DFT results

At the WC level, the tetragonal LaNiAgSi<sub>2</sub> (100) surface (space group P4/nmm, #129) (8.3 Å slab) shows a calculated band gap of 0.00 eV.
According to PBEsol, the tetragonal Hf<sub>3</sub>Mn<sub>2</sub>Ag (110) surface (space group P4/mmm, #123) (4.4 Å slab) has a mean distance to the nearest neighbour of 2.532 Å, a distance between the film's outermost nuclei of 2.337 Å and a shortest distance between two atoms of 2.453 Å.
At the PBEsol level, the hexagonal FeGa<sub>2</sub>Al<sub>6</sub> (10-10) surface (space group P-62m, #189) (18.2 Å slab) shows a work function of 4.33 eV.
At the N12 level, Br on the Te site (site 2 of 4) in monoclinic AuGa<sub>5</sub>Te<sub>8</sub> (space group C2, #5) (substituted fraction x = 1/16) shows a calculated gap between filled and empty levels of 0.000 eV.